Simulation summary

compound & system & method & remark & computed energy gap (counting any defect levels) [eV] \\
\hline
polar orthorhombic (Pca21) HfO2 with Ti on 6.25% of the cation sites & clamped to the polar phase's (111) plane at +2% biaxial strain, in its own lowest orientation, one quasi-random Hf30Ti2O64 cell & DFT-r2SCAN & not checked against measurements & 3.41 \\
zinc blende GaN with Mg on 16.7% of the cation sites and Zr on 16.7% of the cation sites & stress-free, one quasi-random Ga32Mg8Zr8N48 cell & DFT-PBEsol & the same calculation in HSE06 missed its lab check & 1.89 \\